Calculated properties

PET-OMat-S (machine-learned potential) gives Li1 Sc1 Se2 (space group No. 156) an elastic constant C44 of 1.36 GPa and a Poisson's ratio (Hill average) of 0.384.

HSE12s predicts that Fe1 Mg1 Sc2 (space group No. 123) (remark: doubtful: differences from other cells or methods may come from unequal k-meshes, smearings or other settings) has an elastic constant C44 of 83.36 GPa.

MACE-MPA-0+D3(BJ) (machine-learned potential) predicts that GaCuS2 (space group R-3m) has an elastic constant C44 of 6.53 GPa and a Poisson's ratio (Hill average) of 0.381.

PET-OMat-S (machine-learned potential) gives Co1 Mn3 Pd2 (space group No. 123) an elastic constant C44 of 88.34 GPa, a Poisson's ratio (Hill average) of 0.344, a longitudinal speed of sound in a polycrystal of 4.676 km/s, a transverse speed of sound in a polycrystal of 2.279 km/s and an elastic Debye temperature of 316.3 K.

MACE-MPA-0 (machine-learned potential) gives In2 La1 Mg1 Ni2 (space group No. 164) an elastic constant C44 of 28.22 GPa, a Poisson's ratio (Hill average) of 0.314, a longitudinal speed of sound in a polycrystal of 3.877 km/s, a transverse speed of sound in a polycrystal of 2.018 km/s and an elastic Debye temperature of 243.5 K.

PET-OMAD-S (machine-learned potential) gives Ge1 Pb1 Pt5 (space group No. 123) an elastic constant C44 of 46.38 GPa, a Poisson's ratio (Hill average) of 0.382, a longitudinal speed of sound in a polycrystal of 3.774 km/s, a transverse speed of sound in a polycrystal of 1.647 km/s and an elastic Debye temperature of 217.0 K.

PET-OMat-S (machine-learned potential) predicts that Mg2CdZnSe4 (space group I-42m) has an elastic constant C44 of 25.38 GPa, a Poisson's ratio (Hill average) of 0.328, a longitudinal speed of sound in a polycrystal of 4.150 km/s, a transverse speed of sound in a polycrystal of 2.102 km/s and an elastic Debye temperature of 234.5 K.

MACE-MPA-0 (machine-learned potential) gives Ag4 Ge3 Sr1 (space group No. 123) an elastic constant C44 of 20.31 GPa, a Poisson's ratio (Hill average) of 0.338, a longitudinal speed of sound in a polycrystal of 3.562 km/s, a transverse speed of sound in a polycrystal of 1.763 km/s and an elastic Debye temperature of 211.8 K.

SevenNet-l3i5+D3(BJ) (machine-learned potential) gives Al1 Ga3 N3 P1 (space group No. 160) an elastic constant C44 of 49.94 GPa, a Poisson's ratio (Hill average) of 0.319, a Vickers hardness (empirical estimate) of 8.495 GPa, a longitudinal speed of sound in a polycrystal of 6.517 km/s, a transverse speed of sound in a polycrystal of 3.361 km/s and an elastic Debye temperature of 477.9 K.

DFT-PBEsol predicts that Co7 Cu1 (space group No. 225) (on the lattice of Pd7Cu) has an elastic constant C44 of 38.46 GPa, a largest spin moment on one atom of 1.858 μB, a Poisson's ratio (Hill average) of 0.138, a longitudinal speed of sound in a polycrystal of 3.071 km/s, a transverse speed of sound in a polycrystal of 1.990 km/s and an elastic Debye temperature of 268.4 K.

PET-MAD-S 1.6 (machine-learned potential) predicts that Au1 Cu3 (space group No. 129) has an elastic constant C44 of 68.29 GPa and a Poisson's ratio (Hill average) of 0.408.

r2SCAN+D3(BJ) predicts that Ge1 S1 Se1 (space group No. 115) (remark: doubtful: the cell is unstable against strain in DFT) has an elastic constant C44 of 12.71 GPa and a Poisson's ratio (Hill average) of 0.271.